First-principles data

GGA-PBEsol run on ordered TlRbTe0.5Se0.5 in No. 15 finished: mean distance from the Tl site to its 10 nearest neighbours = 3.690 Å